| Crystal | Symmetry | Case | Method | Remark | Shortest C–Se separation, defect charge +3 [Å] | Shortest C–Zn separation, defect charge +1 [Å] | Shortest C–Se separation, defect charge 0 [Å] | Shortest C–Se separation, defect charge -1 [Å] | Shortest C–Zn separation, defect charge -2 [Å] |
|---|---|---|---|---|---|---|---|---|---|
| MgZnSe2 | P-4m2 | interstitial C, an ordered alloy | DD-RSH-CAM | this charge state isn't settled | 1.89 | 1.92 | 1.83 | 1.91 | 1.93 |